Computed values

MVS gives a neutral vacant La site (Va_{La}) in La2Ni4GeSi3 in P-4m2 (supercell size: 30 atoms) a DOS near E_F (about ±0.4 eV) of 0.610 states/eV per atom.

AM05 predicts that substitutional Co on the Al site (Co_{Al}) in MoAl12 in Im-3 (Co doping level: 8.33%) has a DOS near E_F (about ±0.4 eV) of 0.487 states/eV per atom.

HSE gives NiNbO4 in C2/m a DOS near E_F (about ±0.4 eV) of 0.094 states/eV per atom.

GGA-PBEsol predicts that a neutral Mg vacancy in Mg2Sc3Hf in P4/mmm (24-atom cell) has a DOS near E_F (about ±0.4 eV) of 1.218 states/eV per atom.

OFR2 gives substitutional Ni on the Ir site (Ni_{Ir}) in LaTa2Ir2 in I4/mmm (Ni doping level: 25%) a DOS near E_F (about ±0.4 eV) of 0.749 states/eV per atom.

r2SCAN+SOC predicts that substitutional vanadium on the Ta site in Ti3TaC2N2 in R-3m (substituted fraction x = 1/4) has a DOS near E_F (about ±0.4 eV) of 0.379 states/eV per atom.

HSE gives substitutional Ru on the Ta site (Ru_{Ta}) in TaNbV2N4 in P-6m2 (substituted fraction x = 1/4) a DOS near E_F (about ±0.4 eV) of 0.213 states/eV per atom.

LDA gives Co3Ni3Cu in P63/m a DOS near E_F (about ±0.4 eV) of 1.233 states/eV per atom, a spin polarization near the Fermi level of -64.36 % and a largest single-site spin moment (m_max) of 1.566 Bohr magnetons.

r2SCAN+D3(BJ)+SOC predicts that Ta6Zn7 in R-3m has a DOS near E_F (about ±0.4 eV) of 0.497 states/eV per atom.

EV93 gives B substituting for C (site 2 of 4) in Nb2W5C7 in P-6m2 (14.3% B) a DOS near E_F (about ±0.4 eV) of 0.425 states/eV per atom.

GGA-PBEsol gives UFe8Al4 in C2/m (remark: doubtful) a DOS near E_F (about ±0.4 eV) of 1.115 states/eV per atom, a spin polarization near the Fermi level of -18.33 % and a largest single-site spin moment (m_max) of 1.715 Bohr magnetons.

r²SCAN gives Bi substituting for Co in Heusler FeCo2Ge in Fm-3m (1 in 16) a DOS near E_F (about ±0.4 eV) of 0.437 states/eV per atom, a spin polarization near the Fermi level of -34.38 %, a total spin magnetic moment of the cell of 47.76 Bohr magnetons and a largest single-site spin moment (m_max) of 3.174 Bohr magnetons.

r²SCAN predicts that a neutral Co vacancy (site 2 of 5) in Co7Ge in Pmm2 (32-atom cell) has a DOS near E_F (about ±0.4 eV) of 0.820 states/eV per atom, a spin polarization near the Fermi level of -63.28 %, a total spin magnetic moment of the cell of 46.48 Bohr magnetons and a largest single-site spin moment (m_max) of 1.980 Bohr magnetons.

r²SCAN predicts that Mn8Al7As in Fd-3m (far configuration) has a DOS near E_F (about ±0.4 eV) of 0.582 states/eV per atom, a spin polarization near the Fermi level of -44.61 %, a total spin magnetic moment of the cell of 51.99 Bohr magnetons and a largest single-site spin moment (m_max) of 3.429 Bohr magnetons.

GGA-PBEsol predicts that substitutional Y on the Sr site (Y_{Sr}) in Ba5Sr4Ca4 in P-1 (substituted fraction x = 1/8) has a DOS near E_F (about ±0.4 eV) of 1.423 states/eV per atom.

r2SCAN+D3(BJ) predicts that Hf4Zr3C2N5 in Cm has a DOS near E_F (about ±0.4 eV) of 0.263 states/eV per atom.